Relaxed structures from a DFT study of these cases:
- a 2-atom Co cluster on α-cristobalite SiO2(101) with 4.9 Si-H per nm²
- a single Co adatom on α-cristobalite SiO2(101) with 4.9 Si-H per nm²
- a 3-atom Co cluster on α-cristobalite SiO2(101) with 4.9 Si-H per nm²
- a 4-atom Co cluster on α-cristobalite SiO2(101) with 4.9 Si-H per nm²
- a 5-atom Co cluster on α-cristobalite SiO2(101) with 4.9 Si-H per nm²
- a 6-atom Co cluster on α-cristobalite SiO2(101) with 4.9 Si-H per nm²

They can include metastable forms and reference structures, such as a clean host or a free molecule. Learned potentials proposed many of the starting structures, and made any amorphous part.

A slab (Co2H16O56Si32, net moment 4 μB), relaxed in r2SCAN+rVV10 with the first 40 atoms held:
106
Lattice="12.8567 0 0 -2.0524 12.6918 0 0 0 26.7" pbc="T T F"
H 7.08 2.814 2
H 3.353 5.987 2
H -0.375 9.16 2
H 8.755 12.333 2
H 1.73 0.184 2.474
H 10.859 3.357 2.474
H 7.132 6.53 2.474
H 3.405 9.703 2.474
O 5.86 1.102 3.332
O 2.133 4.275 3.332
O 11.262 7.448 3.332
O 7.535 10.621 3.332
Si 6.589 2.542 3.355
Si 2.862 5.715 3.355
Si -0.866 8.888 3.355
Si 8.264 12.061 3.355
Si 2.254 0.294 3.843
O 9.267 0.518 3.774
Si 11.383 3.467 3.843
O 5.539 3.691 3.774
Si 7.656 6.64 3.843
O 1.812 6.864 3.774
Si 3.929 9.813 3.843
O 10.941 10.037 3.774
O 0 2.816 3.898
O 9.129 5.989 3.898
O 5.402 9.162 3.898
O 1.675 12.335 3.898
Si 5.232 0.017 4.345
O 2.383 1.84 4.29
Si 1.505 3.19 4.345
O 11.512 5.013 4.29
Si 10.634 6.363 4.345
O 7.785 8.186 4.29
Si 6.907 9.536 4.345
O 4.058 11.359 4.29
O 7.806 2.578 4.414
O 4.078 5.75 4.414
O 0.351 8.923 4.414
O 9.48 12.096 4.414
Si 9.102 1.72 4.834
Si 5.377 4.892 4.846
Si 1.649 8.066 4.846
Si 10.779 11.238 4.845
O 10.405 2.674 4.867
O 6.68 5.848 4.864
O 2.954 9.021 4.864
O -0.772 12.19 4.863
O 5.271 0.66 5.828
O 1.517 3.786 5.846
O 10.674 7.003 5.829
O 6.953 10.167 5.834
O 8.885 1.11 6.316
O 5.189 4.302 6.335
O 1.464 7.482 6.338
O 10.588 10.631 6.324
Si 4.769 0.423 7.341
O 9.367 5.336 7.345
Si 10.129 6.76 7.326
Si 6.432 9.92 7.337
Si 0.982 3.562 7.355
O 5.678 8.497 7.389
O 2.009 11.67 7.414
O 0.187 2.171 7.467
Si 9.612 1.309 7.739
O -0.021 4.773 7.731
O 9.091 7.928 7.734
O 5.396 11.093 7.745
O 11.06 0.604 7.77
O 3.725 1.569 7.774
Si 5.815 4.472 7.817
Si 2.09 7.648 7.82
O -0.14 10.152 7.829
Si -1.613 10.822 7.791
O 7.282 3.799 7.888
O 3.559 6.978 7.888
O 9.709 2.862 8.146
O 5.974 6.028 8.226
O 2.258 9.201 8.238
O -1.442 12.37 8.184
Si 8.793 4.186 8.325
O 6.039 0.512 8.354
O 2.235 3.637 8.38
O 11.339 6.8 8.396
Si 5.061 7.358 8.362
O 7.654 10.001 8.399
Si 1.344 10.534 8.355
Si 12.543 0.994 8.499
O 8.678 0.505 8.848
Si 3.525 2.778 8.843
Si -0.203 5.951 8.827
Si 8.96 9.123 8.826
O 10.28 10.053 8.838
Si 5.244 12.3 8.808
O 4.836 3.73 8.86
O 1.099 6.913 8.859
H 8.85 4.633 9.725
H 0.74 1.67 9.796
H 5.08 7.83 9.754
H 1.318 10.995 9.751
Co 10.432 0.224 10.137
H 3.339 2.259 10.201
H -0.398 5.407 10.176
H 8.757 8.589 10.177
H 5.057 11.802 10.176
Co 12.332 1.234 10.643

A slab (Co2H16O56Si32, net moment 4 μB), relaxed in r2SCAN+rVV10 with the first 40 atoms held:
106
Lattice="12.8567 0 0 -2.0524 12.6918 0 0 0 26.7" pbc="T T F"
H 7.08 2.814 2
H 3.353 5.987 2
H -0.375 9.16 2
H 8.755 12.333 2
H 1.73 0.184 2.474
H 10.859 3.357 2.474
H 7.132 6.53 2.474
H 3.405 9.703 2.474
O 5.86 1.102 3.332
O 2.133 4.275 3.332
O 11.262 7.448 3.332
O 7.535 10.621 3.332
Si 6.589 2.542 3.355
Si 2.862 5.715 3.355
Si -0.866 8.888 3.355
Si 8.264 12.061 3.355
Si 2.254 0.294 3.843
O 9.267 0.518 3.774
Si 11.383 3.467 3.843
O 5.539 3.691 3.774
Si 7.656 6.64 3.843
O 1.812 6.864 3.774
Si 3.929 9.813 3.843
O 10.941 10.037 3.774
O 0 2.816 3.898
O 9.129 5.989 3.898
O 5.402 9.162 3.898
O 1.675 12.335 3.898
Si 5.232 0.017 4.345
O 2.383 1.84 4.29
Si 1.505 3.19 4.345
O 11.512 5.013 4.29
Si 10.634 6.363 4.345
O 7.785 8.186 4.29
Si 6.907 9.536 4.345
O 4.058 11.359 4.29
O 7.806 2.578 4.414
O 4.078 5.75 4.414
O 0.351 8.923 4.414
O 9.48 12.096 4.414
Si 9.107 1.717 4.845
Si 5.377 4.892 4.844
Si 10.772 11.243 4.835
O 10.408 2.675 4.867
O 6.681 5.845 4.866
Si 1.65 8.067 4.856
O 2.958 9.015 4.861
O -0.773 12.187 4.87
O 5.251 0.671 5.831
O 1.539 3.793 5.845
O 10.678 6.982 5.839
O 6.95 10.144 5.843
O 8.946 1.086 6.323
O 5.18 4.28 6.321
O 10.475 10.688 6.32
O 1.469 7.502 6.357
O 2.123 11.408 7.159
Si 4.792 0.202 7.309
O 0.406 1.934 7.315
Si 1.08 3.41 7.343
O 9.533 5.127 7.286
Si 10.203 6.595 7.332
O 5.867 8.281 7.343
Si 6.505 9.766 7.347
O -0.141 10.008 7.465
Si -1.597 10.647 7.721
O 11.088 0.514 7.832
Si 9.596 1.161 7.801
O 7.343 3.742 7.78
Si 5.84 4.331 7.794
O 9.117 7.672 7.848
O 3.654 1.192 7.928
O 0 4.485 7.868
O 3.592 7.042 7.858
Si 2.081 7.612 7.855
O 5.407 10.826 7.863
Si 1.248 10.509 8.223
O 6.045 0.274 8.324
Si 12.581 0.88 8.335
O 9.71 2.698 8.289
O 2.342 3.428 8.347
Si 8.842 4.068 8.3
O 5.883 5.847 8.35
O -1.406 12.189 8.319
O 11.447 6.633 8.359
Si 5.109 7.27 8.362
O 2.087 9.124 8.431
O 7.77 9.851 8.352
O 8.654 0.326 8.805
O 4.953 3.395 8.761
O 1.194 6.675 8.823
Si 9.02 8.947 8.847
O 10.386 9.82 8.785
Si 5.263 12.108 8.848
Si 3.592 2.534 8.866
Si -0.136 5.765 8.862
Co 0.259 11.982 9.617
H 12.592 1.396 9.708
H 8.829 4.612 9.666
H 5.146 7.815 9.727
H 1.605 11.265 9.759
H -0.358 5.316 10.239
H 8.815 8.518 10.233
H 5.044 11.684 10.233
H 3.384 2.151 10.263
Co 0.108 12.193 11.799

A slab (Co2H16O56Si32, net moment 4 μB), relaxed in r2SCAN+rVV10 with the first 40 atoms held:
106
Lattice="12.8567 0 0 -2.0524 12.6918 0 0 0 26.7" pbc="T T F"
H 7.08 2.814 2
H 3.353 5.987 2
H -0.375 9.16 2
H 8.755 12.333 2
H 1.73 0.184 2.474
H 10.859 3.357 2.474
H 7.132 6.53 2.474
H 3.405 9.703 2.474
O 5.86 1.102 3.332
O 2.133 4.275 3.332
O 11.262 7.448 3.332
O 7.535 10.621 3.332
Si 6.589 2.542 3.355
Si 2.862 5.715 3.355
Si -0.866 8.888 3.355
Si 8.264 12.061 3.355
Si 2.254 0.294 3.843
O 9.267 0.518 3.774
Si 11.383 3.467 3.843
O 5.539 3.691 3.774
Si 7.656 6.64 3.843
O 1.812 6.864 3.774
Si 3.929 9.813 3.843
O 10.941 10.037 3.774
O 0 2.816 3.898
O 9.129 5.989 3.898
O 5.402 9.162 3.898
O 1.675 12.335 3.898
Si 5.232 0.017 4.345
O 2.383 1.84 4.29
Si 1.505 3.19 4.345
O 11.512 5.013 4.29
Si 10.634 6.363 4.345
O 7.785 8.186 4.29
Si 6.907 9.536 4.345
O 4.058 11.359 4.29
O 7.806 2.578 4.414
O 4.078 5.75 4.414
O 0.351 8.923 4.414
O 9.48 12.096 4.414
Si 9.101 1.725 4.838
Si 5.377 4.892 4.844
O 10.413 2.667 4.871
O 6.68 5.848 4.866
Si 1.647 8.06 4.852
O 2.952 9.018 4.866
Si 10.78 11.239 4.85
O -0.772 12.191 4.865
O 1.546 3.863 5.817
O 10.655 6.991 5.828
O 6.95 10.152 5.841
O 5.26 0.606 5.852
O 8.849 1.175 6.337
O 5.207 4.265 6.321
O 1.437 7.444 6.323
O 10.582 10.685 6.355
O 0.437 1.948 7.151
Si 1.059 3.451 7.298
Si 10.228 6.641 7.343
O 5.782 8.338 7.328
Si 6.469 9.798 7.341
Si 4.801 0.236 7.356
O 9.514 5.184 7.352
O 2.135 11.432 7.378
O 11.03 0.586 7.666
Si 9.552 1.226 7.781
O 7.356 3.721 7.818
Si 5.86 4.35 7.796
O 3.602 6.907 7.761
Si 2.074 7.442 7.811
O 9.151 7.738 7.846
O -0.14 10.184 7.834
Si -1.632 10.782 7.838
O 5.405 10.91 7.831
O 3.697 1.306 7.851
O -0.106 4.425 7.862
Si 12.506 0.993 8.186
O 9.757 2.755 8.344
O 2.305 3.466 8.322
O 5.964 5.888 8.289
O 11.511 6.689 8.298
Si 5.082 7.251 8.309
O 6.058 0.352 8.37
Si 8.832 4.125 8.361
O 2.117 8.964 8.377
O 7.711 9.853 8.372
Si 1.371 10.397 8.374
O -1.565 12.32 8.37
O 8.66 0.395 8.828
Si 3.574 2.598 8.83
O 4.92 3.496 8.791
O 1.234 6.455 8.752
O 10.306 9.93 8.849
Si 8.992 8.988 8.863
Si 5.273 12.162 8.853
Si -0.217 5.72 8.998
Co 11.732 3.278 9.51
H 12.398 1.664 9.567
H 8.755 4.64 9.733
H 5.047 7.774 9.683
H 1.377 10.942 9.74
H 3.353 2.173 10.216
H 8.775 8.523 10.237
H 5.076 11.7 10.23
H -0.321 6.531 10.638
Co -0.819 5.067 10.942

A slab (Co2H16O56Si32, net moment 4 μB), relaxed in r2SCAN+rVV10 with the first 40 atoms held:
106
Lattice="12.8567 0 0 -2.0524 12.6918 0 0 0 26.7" pbc="T T F"
H 7.08 2.814 2
H 3.353 5.987 2
H -0.375 9.16 2
H 8.755 12.333 2
H 1.73 0.184 2.474
H 10.859 3.357 2.474
H 7.132 6.53 2.474
H 3.405 9.703 2.474
O 5.86 1.102 3.332
O 2.133 4.275 3.332
O 11.262 7.448 3.332
O 7.535 10.621 3.332
Si 6.589 2.542 3.355
Si 2.862 5.715 3.355
Si -0.866 8.888 3.355
Si 8.264 12.061 3.355
Si 2.254 0.294 3.843
O 9.267 0.518 3.774
Si 11.383 3.467 3.843
O 5.539 3.691 3.774
Si 7.656 6.64 3.843
O 1.812 6.864 3.774
Si 3.929 9.813 3.843
O 10.941 10.037 3.774
O 0 2.816 3.898
O 9.129 5.989 3.898
O 5.402 9.162 3.898
O 1.675 12.335 3.898
Si 5.232 0.017 4.345
O 2.383 1.84 4.29
Si 1.505 3.19 4.345
O 11.512 5.013 4.29
Si 10.634 6.363 4.345
O 7.785 8.186 4.29
Si 6.907 9.536 4.345
O 4.058 11.359 4.29
O 7.806 2.578 4.414
O 4.078 5.75 4.414
O 0.351 8.923 4.414
O 9.48 12.096 4.414
Si 9.104 1.72 4.844
Si 5.376 4.893 4.845
Si 1.649 8.066 4.845
Si 10.777 11.236 4.839
O 10.406 2.676 4.863
O 6.68 5.848 4.864
O 2.954 9.02 4.864
O -0.774 12.185 4.862
O 5.267 0.649 5.832
O 1.534 3.814 5.835
O 10.674 6.993 5.835
O 6.944 10.173 5.831
O 8.899 1.13 6.328
O 5.18 4.31 6.336
O 1.452 7.483 6.335
O 10.58 10.594 6.311
Si 4.716 0.415 7.328
Si 0.99 3.578 7.337
Si 10.143 6.778 7.339
Si 6.393 9.944 7.326
O 0.246 2.16 7.413
O 9.336 5.383 7.4
O 5.657 8.51 7.375
O 1.906 11.68 7.362
O 3.689 1.592 7.726
O -0.031 4.771 7.72
O 9.166 8.007 7.736
O 5.365 11.116 7.73
Si 9.541 1.319 7.801
Si 5.799 4.482 7.82
Si 2.078 7.657 7.815
Si -1.619 10.874 7.756
O 11.005 0.653 7.851
O 7.266 3.818 7.894
O 3.547 6.993 7.884
O -0.189 10.145 7.9
O -1.439 12.443 8.017
O 9.683 2.884 8.189
O 5.954 6.04 8.229
O 2.229 9.214 8.224
O 5.931 0.457 8.395
Si 12.495 1.022 8.424
O 2.219 3.654 8.391
Si 8.769 4.207 8.357
O 11.354 6.807 8.408
Si 5.048 7.375 8.356
O 7.616 10.004 8.389
Si 1.32 10.546 8.354
O 8.549 0.581 8.844
Si 3.511 2.779 8.821
Si -0.195 5.941 8.827
Si 8.939 9.186 8.814
Si 5.198 12.309 8.823
O 4.82 3.732 8.858
O 1.102 6.909 8.859
O 10.22 10.217 8.874
H 12.241 2.255 9.65
H 5.07 7.854 9.746
H 1.342 11.025 9.745
H 8.801 4.654 9.759
H 3.309 2.226 10.166
H -0.386 5.392 10.174
H 8.787 8.669 10.181
H 5.014 11.761 10.17
Co 12.39 1.025 10.622
Co 10.315 11.534 10.759

A slab (Co2H16O56Si32, net moment 4 μB), relaxed in PBEsol with the first 40 atoms held:
106
Lattice="12.8567 0 0 -2.0524 12.6918 0 0 0 26.7" pbc="T T F"
H 7.08 2.814 2
H 3.353 5.987 2
H -0.375 9.16 2
H 8.755 12.333 2
H 1.73 0.184 2.474
H 10.859 3.357 2.474
H 7.132 6.53 2.474
H 3.405 9.703 2.474
O 5.86 1.102 3.332
O 2.133 4.275 3.332
O 11.262 7.448 3.332
O 7.535 10.621 3.332
Si 6.589 2.542 3.355
Si 2.862 5.715 3.355
Si -0.866 8.888 3.355
Si 8.264 12.061 3.355
Si 2.254 0.294 3.843
O 9.267 0.518 3.774
Si 11.383 3.467 3.843
O 5.539 3.691 3.774
Si 7.656 6.64 3.843
O 1.812 6.864 3.774
Si 3.929 9.813 3.843
O 10.941 10.037 3.774
O 0 2.816 3.898
O 9.129 5.989 3.898
O 5.402 9.162 3.898
O 1.675 12.335 3.898
Si 5.232 0.017 4.345
O 2.383 1.84 4.29
Si 1.505 3.19 4.345
O 11.512 5.013 4.29
Si 10.634 6.363 4.345
O 7.785 8.186 4.29
Si 6.907 9.536 4.345
O 4.058 11.359 4.29
O 7.806 2.578 4.414
O 4.078 5.75 4.414
O 0.351 8.923 4.414
O 9.48 12.096 4.414
Si 9.106 1.719 4.857
O 10.413 2.678 4.881
Si 5.379 4.892 4.859
O 6.686 5.85 4.881
Si 1.652 8.065 4.859
O 2.961 9.021 4.882
Si 10.779 11.235 4.85
O -0.767 12.187 4.88
O 5.268 0.643 5.844
O 10.677 6.987 5.848
O 6.948 10.168 5.843
O 1.531 3.798 5.851
O 10.577 10.59 6.33
O 8.895 1.138 6.351
O 5.18 4.319 6.362
O 1.451 7.493 6.362
Si 4.71 0.413 7.347
Si 6.389 9.941 7.344
Si 0.989 3.582 7.366
O 9.322 5.392 7.435
Si 10.146 6.783 7.363
O 5.65 8.502 7.395
O 1.886 11.678 7.383
O 0.221 2.175 7.48
O 3.68 1.6 7.738
O -0.028 4.795 7.727
O 5.353 11.117 7.74
Si 9.542 1.321 7.833
O 9.178 8.033 7.751
Si -1.618 10.883 7.779
O 11.003 0.634 7.877
O 7.265 3.807 7.936
Si 5.798 4.486 7.856
O 3.543 6.984 7.929
Si 2.075 7.666 7.853
O -0.198 10.124 7.945
O -1.418 12.454 8.037
O 9.697 2.889 8.238
O 5.963 6.044 8.29
O 2.24 9.224 8.281
O 5.916 0.457 8.433
O 2.219 3.671 8.427
Si 8.768 4.211 8.408
Si 5.045 7.381 8.405
O 7.601 10.01 8.43
Si 1.311 10.553 8.402
Si 12.489 1.013 8.484
O 11.347 6.818 8.451
O 8.544 0.585 8.883
Si 3.508 2.776 8.855
O 4.822 3.732 8.906
Si -0.195 5.944 8.863
O 1.099 6.925 8.912
Si 8.935 9.195 8.852
O 10.205 10.259 8.922
Si 5.192 12.304 8.852
H 12.184 2.205 9.753
H 8.802 4.661 9.82
H 5.071 7.878 9.802
H 1.33 11.047 9.799
H 3.302 2.212 10.208
H -0.387 5.377 10.216
H 8.792 8.665 10.227
H 5.011 11.746 10.209
Co 12.403 0.915 10.644
Co 10.323 11.546 10.747

A slab (Co2H16O56Si32, net moment 4 μB), relaxed in rev-vdW-DF2 with the first 40 atoms held:
106
Lattice="12.8567 0 0 -2.0524 12.6918 0 0 0 26.7" pbc="T T F"
H 7.08 2.814 2
H 3.353 5.987 2
H -0.375 9.16 2
H 8.755 12.333 2
H 1.73 0.184 2.474
H 10.859 3.357 2.474
H 7.132 6.53 2.474
H 3.405 9.703 2.474
O 5.86 1.102 3.332
O 2.133 4.275 3.332
O 11.262 7.448 3.332
O 7.535 10.621 3.332
Si 6.589 2.542 3.355
Si 2.862 5.715 3.355
Si -0.866 8.888 3.355
Si 8.264 12.061 3.355
Si 2.254 0.294 3.843
O 9.267 0.518 3.774
Si 11.383 3.467 3.843
O 5.539 3.691 3.774
Si 7.656 6.64 3.843
O 1.812 6.864 3.774
Si 3.929 9.813 3.843
O 10.941 10.037 3.774
O 0 2.816 3.898
O 9.129 5.989 3.898
O 5.402 9.162 3.898
O 1.675 12.335 3.898
Si 5.232 0.017 4.345
O 2.383 1.84 4.29
Si 1.505 3.19 4.345
O 11.512 5.013 4.29
Si 10.634 6.363 4.345
O 7.785 8.186 4.29
Si 6.907 9.536 4.345
O 4.058 11.359 4.29
O 7.806 2.578 4.414
O 4.078 5.75 4.414
O 0.351 8.923 4.414
O 9.48 12.096 4.414
Si 9.104 1.716 4.863
O 10.414 2.676 4.891
Si 5.378 4.889 4.865
O 6.688 5.849 4.891
Si 1.651 8.062 4.864
O 2.962 9.02 4.891
Si 10.778 11.232 4.858
O -0.766 12.187 4.89
O 5.268 0.655 5.844
O 1.534 3.816 5.848
O 10.681 6.998 5.847
O 6.948 10.18 5.842
O 10.566 10.578 6.335
O 8.884 1.117 6.352
O 5.169 4.299 6.364
O 1.441 7.471 6.363
Si 4.695 0.41 7.342
Si 6.374 9.937 7.338
O 0.223 2.154 7.436
Si 0.974 3.579 7.356
O 9.323 5.371 7.404
Si 10.129 6.779 7.355
O 5.645 8.487 7.369
O 1.884 11.661 7.36
O 3.65 1.588 7.737
O -0.062 4.779 7.73
O 9.136 8.015 7.739
O 5.323 11.105 7.738
Si 9.54 1.295 7.834
Si -1.625 10.851 7.79
O 11.003 0.601 7.874
O 7.268 3.774 7.928
Si 5.799 4.462 7.857
O 3.545 6.95 7.921
Si 2.076 7.64 7.854
O -0.197 10.094 7.942
O -1.412 12.426 8.053
O 9.708 2.868 8.231
O 5.977 6.025 8.281
O 2.252 9.203 8.273
O 5.898 0.457 8.439
O 2.196 3.666 8.434
Si 8.775 4.192 8.391
Si 5.051 7.363 8.39
O 7.581 10.008 8.437
Si 1.317 10.534 8.388
Si 12.495 1.002 8.46
O 11.325 6.818 8.456
O 8.537 0.562 8.888
Si 3.487 2.765 8.862
O 4.812 3.714 8.908
Si -0.219 5.934 8.869
O 1.091 6.903 8.914
Si 8.912 9.175 8.855
O 10.195 10.225 8.928
Si 5.171 12.292 8.859
H 12.188 2.213 9.716
H 8.811 4.656 9.795
H 5.077 7.869 9.779
H 1.343 11.037 9.778
H 3.28 2.199 10.209
H -0.413 5.367 10.217
H 8.757 8.628 10.217
H 4.988 11.73 10.21
Co 12.421 0.945 10.646
Co 10.319 11.566 10.851

A slab (Co2H16O56Si32, net moment 4 μB), relaxed in PBEsol with the first 40 atoms held:
106
Lattice="12.8567 0 0 -2.0524 12.6918 0 0 0 26.7" pbc="T T F"
H 7.08 2.814 2
H 3.353 5.987 2
H -0.375 9.16 2
H 8.755 12.333 2
H 1.73 0.184 2.474
H 10.859 3.357 2.474
H 7.132 6.53 2.474
H 3.405 9.703 2.474
O 5.86 1.102 3.332
O 2.133 4.275 3.332
O 11.262 7.448 3.332
O 7.535 10.621 3.332
Si 6.589 2.542 3.355
Si 2.862 5.715 3.355
Si -0.866 8.888 3.355
Si 8.264 12.061 3.355
Si 2.254 0.294 3.843
O 9.267 0.518 3.774
Si 11.383 3.467 3.843
O 5.539 3.691 3.774
Si 7.656 6.64 3.843
O 1.812 6.864 3.774
Si 3.929 9.813 3.843
O 10.941 10.037 3.774
O 0 2.816 3.898
O 9.129 5.989 3.898
O 5.402 9.162 3.898
O 1.675 12.335 3.898
Si 5.232 0.017 4.345
O 2.383 1.84 4.29
Si 1.505 3.19 4.345
O 11.512 5.013 4.29
Si 10.634 6.363 4.345
O 7.785 8.186 4.29
Si 6.907 9.536 4.345
O 4.058 11.359 4.29
O 7.806 2.578 4.414
O 4.078 5.75 4.414
O 0.351 8.923 4.414
O 9.48 12.096 4.414
Si 10.774 11.242 4.849
Si 9.109 1.716 4.858
O 10.414 2.677 4.883
Si 5.379 4.89 4.858
O 6.688 5.846 4.883
Si 1.653 8.067 4.871
O 2.967 9.014 4.876
O -0.767 12.188 4.886
O 5.269 0.669 5.838
O 1.539 3.788 5.857
O 10.675 6.969 5.854
O 6.945 10.13 5.858
O 8.949 1.096 6.349
O 5.171 4.292 6.35
O 10.459 10.709 6.347
O 1.468 7.528 6.39
O 2.118 11.376 7.124
Si 4.774 0.177 7.305
O 0.351 1.95 7.33
O 9.499 5.132 7.326
Si 1.056 3.418 7.357
Si 10.186 6.6 7.355
O 5.879 8.261 7.393
Si 6.5 9.76 7.372
O -0.153 9.983 7.449
Si -1.592 10.657 7.748
Si 9.573 1.171 7.846
O 7.314 3.738 7.844
Si 5.805 4.327 7.844
O 11.064 0.507 7.912
O 3.61 1.181 7.877
O -0.016 4.513 7.872
O 3.573 7.078 7.923
Si 2.059 7.651 7.906
O 9.101 7.697 7.853
O 5.383 10.819 7.875
Si 1.214 10.54 8.237
O -1.394 12.214 8.348
O 6 0.262 8.364
Si 12.565 0.899 8.386
O 9.693 2.708 8.355
O 2.305 3.417 8.389
Si 8.816 4.081 8.364
O 5.837 5.833 8.441
O 11.42 6.65 8.404
Si 5.096 7.282 8.436
O 7.761 9.88 8.39
O 2.055 9.158 8.517
O 8.615 0.336 8.845
O 4.916 3.365 8.8
O 10.383 9.845 8.831
Si 3.554 2.489 8.87
Si -0.155 5.776 8.896
O 1.172 6.701 8.876
Si 9.014 8.963 8.876
Si 5.23 12.094 8.878
Co 0.27 12.038 9.534
H 8.81 4.634 9.74
H 12.62 1.411 9.773
H 5.149 7.839 9.808
H 1.644 11.492 9.826
H 3.33 2.027 10.261
H -0.374 5.304 10.28
H 8.811 8.518 10.27
H 5.018 11.66 10.274
Co -0.022 11.576 11.53

A slab (Co2H16O56Si32, net moment 4 μB), relaxed in rev-vdW-DF2 with the first 40 atoms held:
106
Lattice="12.8567 0 0 -2.0524 12.6918 0 0 0 26.7" pbc="T T F"
H 7.08 2.814 2
H 3.353 5.987 2
H -0.375 9.16 2
H 8.755 12.333 2
H 1.73 0.184 2.474
H 10.859 3.357 2.474
H 7.132 6.53 2.474
H 3.405 9.703 2.474
O 5.86 1.102 3.332
O 2.133 4.275 3.332
O 11.262 7.448 3.332
O 7.535 10.621 3.332
Si 6.589 2.542 3.355
Si 2.862 5.715 3.355
Si -0.866 8.888 3.355
Si 8.264 12.061 3.355
Si 2.254 0.294 3.843
O 9.267 0.518 3.774
Si 11.383 3.467 3.843
O 5.539 3.691 3.774
Si 7.656 6.64 3.843
O 1.812 6.864 3.774
Si 3.929 9.813 3.843
O 10.941 10.037 3.774
O 0 2.816 3.898
O 9.129 5.989 3.898
O 5.402 9.162 3.898
O 1.675 12.335 3.898
Si 5.232 0.017 4.345
O 2.383 1.84 4.29
Si 1.505 3.19 4.345
O 11.512 5.013 4.29
Si 10.634 6.363 4.345
O 7.785 8.186 4.29
Si 6.907 9.536 4.345
O 4.058 11.359 4.29
O 7.806 2.578 4.414
O 4.078 5.75 4.414
O 0.351 8.923 4.414
O 9.48 12.096 4.414
Si 9.107 1.713 4.865
O 10.417 2.675 4.893
Si 5.377 4.887 4.865
O 6.69 5.844 4.893
Si 1.651 8.064 4.876
O 2.966 9.016 4.888
Si 10.774 11.24 4.855
O -0.765 12.189 4.896
O 5.275 0.669 5.839
O 1.533 3.793 5.86
O 10.673 6.986 5.852
O 6.948 10.154 5.853
O 8.934 1.08 6.352
O 5.161 4.275 6.354
O 1.456 7.497 6.386
O 10.457 10.695 6.351
O 2.051 11.435 7.178
Si 4.75 0.229 7.313
O 0.357 1.941 7.343
O 9.475 5.129 7.289
Si 10.149 6.607 7.341
O 5.795 8.299 7.341
Si 1.031 3.43 7.36
Si 6.452 9.787 7.354
O -0.164 9.979 7.505
Si 9.57 1.162 7.848
O 3.614 1.282 7.84
O 7.308 3.705 7.848
Si 5.812 4.338 7.845
O -0.064 4.522 7.849
O 9.04 7.693 7.825
Si -1.619 10.643 7.769
O 5.342 10.867 7.84
O 11.059 0.487 7.905
O 3.557 6.997 7.928
Si 2.055 7.616 7.902
O 9.711 2.708 8.338
Si 8.816 4.074 8.347
Si 1.223 10.512 8.278
O 5.97 0.306 8.387
Si 12.561 0.882 8.394
O 2.269 3.472 8.414
O 5.901 5.868 8.387
O 11.367 6.656 8.416
Si 5.086 7.282 8.405
O 7.694 9.869 8.407
O -1.409 12.19 8.389
O 2.109 9.141 8.476
O 4.891 3.447 8.843
O 10.331 9.821 8.828
O 8.601 0.347 8.86
Si 3.536 2.553 8.876
Si -0.2 5.777 8.895
O 1.13 6.707 8.881
Si 8.955 8.945 8.873
Si 5.202 12.119 8.88
H 8.819 4.64 9.713
Co 0.242 11.84 9.749
H 12.595 1.412 9.771
H 5.139 7.846 9.77
H 1.713 11.435 9.801
H 3.318 2.064 10.253
H -0.413 5.288 10.269
H 8.755 8.48 10.257
H 4.989 11.651 10.261
Co -0.314 10.921 11.543

A slab (Co3H16O56Si32, net moment 5 μB), relaxed in r2SCAN+rVV10 with the first 40 atoms held:
107
Lattice="12.8567 0 0 -2.0524 12.6918 0 0 0 26.7" pbc="T T F"
H 7.08 2.814 2
H 3.353 5.987 2
H -0.375 9.16 2
H 8.755 12.333 2
H 1.73 0.184 2.474
H 10.859 3.357 2.474
H 7.132 6.53 2.474
H 3.405 9.703 2.474
O 5.86 1.102 3.332
O 2.133 4.275 3.332
O 11.262 7.448 3.332
O 7.535 10.621 3.332
Si 6.589 2.542 3.355
Si 2.862 5.715 3.355
Si -0.866 8.888 3.355
Si 8.264 12.061 3.355
Si 2.254 0.294 3.843
O 9.267 0.518 3.774
Si 11.383 3.467 3.843
O 5.539 3.691 3.774
Si 7.656 6.64 3.843
O 1.812 6.864 3.774
Si 3.929 9.813 3.843
O 10.941 10.037 3.774
O 0 2.816 3.898
O 9.129 5.989 3.898
O 5.402 9.162 3.898
O 1.675 12.335 3.898
Si 5.232 0.017 4.345
O 2.383 1.84 4.29
Si 1.505 3.19 4.345
O 11.512 5.013 4.29
Si 10.634 6.363 4.345
O 7.785 8.186 4.29
Si 6.907 9.536 4.345
O 4.058 11.359 4.29
O 7.806 2.578 4.414
O 4.078 5.75 4.414
O 0.351 8.923 4.414
O 9.48 12.096 4.414
Si 9.102 1.718 4.843
Si 1.642 8.066 4.829
O 10.407 2.672 4.864
Si 5.377 4.894 4.85
O 6.682 5.847 4.864
O 2.956 9.006 4.868
Si 10.786 11.237 4.851
O -0.778 12.203 4.86
O 5.287 0.66 5.822
O 1.541 3.804 5.842
O 6.906 10.199 5.83
O 10.657 6.953 5.85
O 8.879 1.109 6.312
O 1.366 7.428 6.284
O 10.677 10.61 6.334
O 5.182 4.357 6.362
O 5.766 8.315 7.184
Si 4.789 0.313 7.317
O 0.327 2.023 7.329
Si 1.036 3.471 7.337
Si 6.418 9.801 7.314
O 1.996 11.569 7.261
O 9.542 5.116 7.375
Si 10.176 6.604 7.35
O 3.541 6.875 7.664
Si 2.065 7.54 7.721
O 11.024 0.569 7.772
Si 9.505 1.122 7.799
O 3.733 1.445 7.782
O -0.019 4.6 7.809
O 9.08 7.693 7.821
Si -1.562 10.72 7.832
O 7.285 3.85 7.875
Si 5.797 4.454 7.856
O 5.252 10.769 7.915
O -0.068 10.113 7.964
O 2.303 9.096 8.124
Si 4.994 7.33 8.199
O 6.044 0.357 8.335
Si 12.504 0.928 8.314
O 7.666 9.822 8.333
O -1.515 12.27 8.292
O 9.554 2.643 8.363
O 2.266 3.518 8.384
Si 8.805 4.074 8.381
O 5.867 5.992 8.397
O 11.417 6.709 8.382
Si 1.458 10.539 8.419
O 8.629 0.15 8.722
Si 3.558 2.652 8.844
Si -0.157 5.839 8.846
O 1.166 6.78 8.815
Si 8.961 8.971 8.818
O 10.296 9.88 8.787
O 4.861 3.61 8.856
Si 5.145 12.086 8.987
Co 3.848 9.747 9.437
H 4.808 8.092 9.51
H 12.461 1.458 9.686
H 0.879 11.656 9.68
H 8.836 4.612 9.75
H 3.354 2.142 10.204
H -0.339 5.364 10.221
H 8.748 8.527 10.2
Co 2.227 11.207 10.341
H 5.34 12.585 10.641
Co 4.537 11.265 10.915
